Computed values

Si(111), with one OH on each top Si atom, after replacing 0.9 OH per nm² by F (1.15 nm² cell) was studied in r²SCAN+rVV10 (remark: this method missed its lab check on level shifts), where its vacuum-referenced VBM of the slab's upper half equals -4.57 eV and its E<sub>CBM</sub> − E<sub>vac</sub> for the slab's top half equals -3.46 eV.